Simulation summary

At the r²SCAN level, Hf₃Zn₄Al₂ (space group C2/m, No. 12) shows an E_f of -0.38 eV per atom.
At the r²SCAN level, MgZrIrIn (space group F4̄3m, No. 216) shows a B0 of 140 GPa.
At the r2SCAN+U shifted to the HSE06 gap level, MnCr3P6Te2O24 (space group P1) shows a long-wavelength index of refraction of 1.94, an optical permittivity ε_opt of 3.75, a RI at 589 nm of 2.02, a double refraction at long wavelengths of 0.145, a birefringence at 589 nm of 0.277 and an E_onset (direct absorption, α = 1/μm) of 1.70 eV.
At the HSE level, Fr3RhF6 (space group Fm-3m) shows a calculated Eg^dir of 4.68 eV, a calculated SOC-corrected band gap of 4.55 eV and a calculated min. direct gap (incl. SOC) of 4.55 eV.
At the r2SCAN+rVV10 level, C₁₉H₁₆BrP (space group P2₁, No. 4) shows a ΔE(VB1–VB2) of 0.00 eV.
According to r2SCAN+rVV10, Y₂I₃ (space group C2/m, No. 12) has a mean net atomic charge of Y from Bader analysis of 1.09 e and a mean net atomic charge of I from Bader analysis of -0.72 e.
According to r²SCAN, La2OSe2 (space group P21/c) has an energy above the convex hull of 0.0 meV/atom, a cohesive energy of 6.03 eV per atom and a D_calc of 6.05 g cm⁻³.
According to r²SCAN, HfTiC (space group P3m1, No. 156) has a per-atom electron population of the occupied Hf(5d) states of 2.9, a hafnium 5d band centre (filled states only, Fermi level at zero) of -2.35 eV, a per-atom electron population of the occupied Ti(3d) states of 2.7, a titanium 3d band centre (filled states only, Fermi level at zero) of -1.91 eV, a per-atom electron population of the occupied C(2p) states of 3.4 and a carbon 2p band centre (filled states only, Fermi level at zero) of -3.44 eV.
According to r2SCAN shifted to the HSE06 gap, LuY₇O₁₂ (space group I2₁2₁2₁, No. 24) has an E_onset (direct absorption, α = 1/μm) of 5.72 eV, a calculated absorption onset relative to the band gap of 0.11 eV, an E_onset (direct absorption, α = 10/μm) of 6.47 eV, an absorption coefficient at 589 nm from direct transitions of 0.00 per μm and an ideal solar conversion efficiency of a 0.5 micron thick PV cell without phonon-assisted absorption of 0.0 %.
At the r²SCAN level, NaAcOCl₂ (space group P4/nmm, No. 129) shows an E_f of -2.92 eV per atom.
At the r²SCAN level, PbRe2O6 (space group R-3m) shows a mean Bader atomic volume of lead of 23.1 Å³, a mean Bader atomic volume of rhenium of 10.2 Å³ and a mean Bader atomic volume of oxygen of 12.3 Å³.
At the r²SCAN level, Sr₂MgPd₄Sn₃ (space group P4̄m2, No. 115) shows a B0 of 77 GPa.
At the r²SCAN level, K₂BaRuO₄ (space group I4̄m2, No. 119) shows an E_f of -1.77 eV per atom.
According to r2SCAN shifted to the HSE06 gap, K₂Ta₂O₃F₆ (space group Pnma, No. 62) has an E_onset (direct absorption, α = 1/μm) of 5.62 eV, a calculated absorption onset relative to the band gap of 0.00 eV, an E_onset (direct absorption, α = 10/μm) of 5.62 eV, an absorption coefficient at 589 nm from direct transitions of 0.00 per μm and an ideal solar conversion efficiency of a 0.5 micron thick PV cell without phonon-assisted absorption of 0.0 %.
At the r2SCAN+U+rVV10 shifted to the HSE06 gap level, Tl₂FeCl₄ (space group P2₁, No. 4) shows a nb(589 nm) of 1.98, a n(589 nm) for E ⊥ bc of 2.01 and a refractive index n in the crystallographic c direction at λ = 589 nm of 2.05.
According to r²SCAN, Rb₂Mo₉S₁₁ (space group R3̄c, No. 167) has a DOS at EF of 0.46 per eV per atom.
At the r²SCAN level, LaSc₂Zr (space group P4/mmm, No. 123) shows a cell volume per atom of 27.2 A^3/atom.
According to r2SCAN+U, FrBa₂Cr₂F₁₁ (space group I4/mmm, No. 139) has a me* of 5.30 m0.
According to r²SCAN, Fe2CoAl (space group Pmmm) has a per-atom electron population of the occupied Fe(3d) states of 6.8, an iron 3d band centre (filled states only, Fermi level at zero) of -2.64 eV, a per-atom electron population of the occupied Co(3d) states of 7.9, a cobalt 3d band centre (filled states only, Fermi level at zero) of -2.26 eV, a per-atom electron population of the occupied Al(3p) states of 2.6 and an aluminum 3p band centre (filled states only, Fermi level at zero) of -3.99 eV.
According to r2SCAN+rVV10, CsHS₃ (space group P2₁, No. 4) has a ΔE(VB1–VB2) of 0.00 eV.
According to r²SCAN, Ti4TaIn3 (space group I4/mmm) has a per-atom electron population of the occupied In(5p) states of 2.5 and an indium 5p band centre (filled states only, Fermi level at zero) of -2.80 eV.
At the r²SCAN level, PrOsH₅ (space group Cmcm, No. 63) shows an electron effective mass along c of 0.31 m0, an electron effective mass me* along the b direction of 1.8 m0 and an electron mass parallel to the a-axis of 4.4 m0.
According to r²SCAN, ZrNi₉Sn₂ (space group P4/mmm, No. 123) has a Zr-site Vzz of 2.31 ×10²¹ V/m², an asymmetry parameter of the electric field gradient at Zr of 0.00, an absolute value of the nuclear quadrupole coupling constant of zirconium of 9.83 MHz, a highest Zr NQR frequency of 2.95 MHz, a Sn-site Vzz of 0.44 ×10²¹ V/m² and an asymmetry parameter of the electric field gradient at Sn of 0.00.
According to r2SCAN+U shifted to the HSE06 gap, Ba₄Fe₂PtO₁₀ (space group Cmce, No. 64) has an index of refraction for a-polarized light (589 nm) of 1.79, a nb(589 nm) of 2.72 and a refractive index n in the crystallographic c direction at λ = 589 nm of 1.87.